ThGa2 (P6/mmm); r2SCAN (remark: metallic, and in good metals electrons carry most of the heat); bulk over shear modulus: 1.49; longitudinal sound speed: 4.54 km/s; transverse sound speed: 2.70 km/s; mean sound speed: 2.99 km/s; Debye temperature: 317 K; minimum lattice thermal conductivity: 0.70 W/(m K)
chalcopyrite-ordered Ga2SbAs; r2SCAN+rVV10 shifted to the HSE06 gap; theoretical onset above band gap: 0.10 eV; onset of direct absorption at 10 per μm: 2.27 eV; direct absorption at 589 nm: 6.4 per μm; efficiency of an ideal solar cell 0.5 μm thick by direct absorption: 28.8 %
ThNi (Pnma); r2SCAN; states at Fermi level with spin-orbit coupling: 0.80 per eV per atom
CuCr5S8 (F-43m); r2SCAN with spin–orbit coupling; spin magnetisation: 0.71 T
TiTaNbRh (P4mm); r2SCAN; unscreened plasma energy of free electrons: 4.99 eV; least unscreened plasma energy over polarisations: 3.72 eV; lowest plasmon: 12.90 eV; plasmonic quality −ε1/ε2 at 633 nm: 0.32; sunlight absorbed by an opaque piece: 35 %; daylight through a 10 nm film: 22 %
TlZnPO4 (P2_1); r2SCAN; mean electron effective mass: 0.75 m_e
RbK2MoO4 (Fmm2); r2SCAN+U; hole mass (along a): 9.1 m_e; hole mass (along c): 10 m_e; hole mass (along b): 42 m_e
CaMg3In9 (C2/m); r2SCAN; nearest neighbours (Mg–In): 2.98 Å; nearest neighbours (In–In): 3.07 Å; nearest neighbours (Ca–In): 3.59 Å